Simulation summary

AlAu4P10 (space group R3m, rhombohedral), neutral Au vacancy defect (v_Au) (4-fold site), 30-atom host supercell, chemical potentials taken from the elemental phases
functional: rMS-RPBEl
remark: doubtful: it includes the strain energy of another functional's geometry
E_form: 1.16 eV

BiCa2F (space group P21/c, monoclinic), (001)-oriented surface, 13.8 Å thin film
functional: DFT (PBEsol)
EA: 2.35 eV

RuRh (space group P-3m1)
functional: HISS
DOS within ~0.2 eV of EF: 0.772 states/eV per atom
average Fermi velocity: 6.059 10⁵ m/s

monoclinic HfO2 (space group P21/c)
functional: HSE06 hybrid DFT
calculated widest DOS gap near the Fermi level EF: 5.620 eV
calculated gap between the highest occupied and lowest unoccupied levels: 5.620 eV
observed: band gap 5.8 eV (monoclinic)